We ran LAK on r2SCAN geometries on an In atom (bonded to 6 O; 3.98 Å from the defect) at interstitial H (charge -1; as H on metal; nearest metals Ga at 1.6 Å, Zn at 1.8 Å, In at 2.5 Å, Zn at 2.7 Å and Ga at 3.1 Å) in amorphous In-Ga-Zn oxide (In:Ga:Zn = 4:1:1) (remark: such values missed their lab check, which had only other elements; a learned potential made the glass; usually not the lowest form at this charge; includes a lasting rearrangement of the glass) and found that its quadrupole coupling C_Q of ¹¹⁵In is 163 MHz. We ran HSE06 on r2SCAN geometries on an In atom (bonded to 5 O at 2.06 to 2.19 Å) in amorphous In-Ga oxide (In:Ga = 1:1) (defect-free, quenched sample 5) (remark: such values missed their lab check, which had only other elements; a learned potential made the glass; the sign means little, as η is near 1) and found that its quadrupole coupling C_Q of ¹¹⁵In is -96 MHz.